First-principles data

RbKSnSe2S (space group P-1)
functional: r2SCAN+rVV10 shifted to the HSE06 gap
absorption threshold for vertical transitions at α = 1 μm⁻¹: 3.04 eV
calculated blueshift of the absorption onset from the bandgap: 0.14 eV
absorption threshold for vertical transitions at α = 10 μm⁻¹: 3.48 eV
α_direct at λ = 589 nm: 0.00 per μm
ideal solar conversion efficiency of a 0.5 micron thick PV cell without phonon-assisted absorption: 4.0 %